Computed values

r2SCAN + transition-state theory run on interstitial H in amorphous In-Si oxide (In:Si = 14:1), 152-atom sample no. 6 (remark: a learned potential made the glass; not checked against measurements) finished: D(H⁺)/D(D⁺) at 100 °C = 1.5, D(H⁺)/D(D⁺) at 200 °C = 1.4, D(H⁺)/D(D⁺) at 300 °C = 1.3, D(H⁺)/D(D⁺) at 400 °C = 1.3
r2SCAN + transition-state theory run on hydrogen interstitial defect in amorphous In-Sn-Zn oxide of metal composition In:Sn:Zn = 4:1:1, 150-atom supercell, sample 6 (remark: a learned potential made the glass; not checked against measurements) finished: D(H⁺)/D(D⁺) at 100 °C = 2.4, D(H⁺)/D(D⁺) at 200 °C = 2.0, D(H⁺)/D(D⁺) at 300 °C = 1.7, D(H⁺)/D(D⁺) at 400 °C = 1.6